Ge5S2Se2Te(11-20) slab (space group R3m), 5.9 Å thick film
functional: r2SCAN
ionization potential: 5.34 eV

Nb3Co4Ag (space group C2/m)
functional: PBEsol
density of states within about 0.4 eV of the Fermi level: 0.926 states/eV per atom
spin polarisation near the Fermi level: 1.00 %
largest spin moment on one atom: 1.005 μB

Fe6Co5Ni(10-10) slab (space group P-3m1), 3.4 Å thick film
functional: HSE06
calculated band gap: 0.00 eV

Ge6C (space group R3m), neutral Ge vacancy (site 8 of 12), 42-atom cell, C-rich
functional: SevenNet-l3i5 (machine-learned potential)
defect formation energy: 0.89 eV

Ga4NP3 (space group R3m), Se atom occupying a P lattice site (Se_P) (site 2 of 3), 1 out of 12
functional: HSE06
remark: doubtful: it includes the strain energy of another functional's geometry
substitution energy: 0.05 eV

Rb2ZrCl4Br2(101) slab (space group I4/m), 11.9 Å thick film
functional: r2SCAN
electron affinity: 3.31 eV

CrSeBr (space group P3m1)
functional: LDA
energy of formation: -0.66 eV per atom

ZrFeRhGa (space group F-43m), neutral Zr antisite on the Ga site (Zr_Ga), pure-element reservoirs, 32-atom supercell
functional: SevenNet-l3i5 (machine-learned potential)
defect formation energy: 0.75 eV

Y2ZnAl (space group Fm-3m), neutral Y vacancy, 32-atom cell, from the pure elements
functional: PBEsol
defect formation energy: 2.55 eV

Bi2Sb4Se9 (space group P-1)
functional: rev-vdW-DF2
calculated band gap: 0.00 eV

TlHgInBr5Cl (space group P1)
functional: r2SCAN
mean distance from Br to its 2 nearest neighbours: 2.767 Å

CaIrIn4(001) slab (space group Pmma), 14.9 Å thick film
functional: r²SCAN+SOC
remark: doubtful
density of states within about 0.2 eV of the Fermi level: 0.480 states/eV per atom

Ta2Co3Au2 (space group R-3m)
functional: MACE-MPA-0 (machine-learned potential)
remark: without LO-TO splitting
top optical phonon: 211 cm⁻¹

Ti4SiC2Sb(11-20) slab (space group P-6m2), 6.2 Å thick film
functional: HSE06
work function: 3.45 eV

GeBi2Te4 (space group R-3m), Hf atom occupying a Bi lattice site (Hf_Bi), 1 out of 8
functional: rev-vdW-DF2
remark: doubtful: it includes the strain energy of another functional's geometry
substitution energy: -0.79 eV

Ba2PdCuP2 (space group P-6m2)
functional: GAM
remark: doubtful: it includes the strain energy of another functional's geometry
energy of formation: -0.50 eV per atom